We ran DFT (r2SCAN) on InAlP2:Mg (P-4m2, 12.5% of In sites, [Mg] = 1.4×10²¹ cm⁻³) (ordered alloy, periodic array of neutral dopants, at the undoped r2SCAN lattice) (remark: not checked against measurements) and found that its average linear lattice strain if the cell were allowed to relax is -0.114 %, its c-axis lattice strain upon cell relaxation is 0.507 %, its lattice strain ε_⊥c for an unconstrained cell is -0.424 %, its dopant lattice expansion coefficient β = (Δa/a)/N is -0.84 Å3 and its calculated band gap change due to dopant-induced lattice strain alone is -0.038 eV.
When GaAlAs2:C (P-4m2, 12.5% of Ga sites, [C] = 1.4×10²¹ cm⁻³) (ordered alloy, periodic array of neutral dopants, at the undoped r2SCAN lattice) is calculated with DFT (r2SCAN) (remark: not checked against measurements), the average linear lattice strain if the cell were allowed to relax is -0.880 %, the c-axis lattice strain upon cell relaxation is -0.927 %, the lattice strain ε_⊥c for an unconstrained cell is -0.857 %, the dopant lattice expansion coefficient β = (Δa/a)/N is -6.43 Å3 and the calculated band gap change due to dopant-induced lattice strain alone is 0.086 eV.
We ran DFT (r2SCAN) on Fd-3m diamond doped to a level of 5.5×10²¹/cm³ by replacing 3.12% of its C with In (periodic array of neutral dopants, at the undoped r2SCAN lattice) and found that its average linear lattice strain if the cell were allowed to relax is 3.086 % and its dopant lattice expansion coefficient β = (Δa/a)/N is 5.57 Å3.
We ran DFT (r2SCAN) on Ga-substituted InSb (F-43m, 3.12% Ga occupancy on the In site, 4.5×10²⁰ cm⁻³) (periodic array of neutral dopants, at the undoped r2SCAN+rVV10 lattice) (remark: not checked against measurements) and found that its average linear lattice strain if the cell were allowed to relax is -0.200 %, its dopant lattice expansion coefficient β = (Δa/a)/N is -4.43 Å3 and its calculated band gap change due to dopant-induced lattice strain alone is 0.036 eV.